DFT results

With r2SCAN, we obtain for C on Si's site next to F on C's site in 4H-SiC (P63mc) (4H polytype, charge -1, Cs symmetry) a mean distance from C to 3 C neighbours (for the defect's C) of 1.614 Å, a bond length F-Si (at the defect) of 1.613 Å and a net spin moment of 0 μB.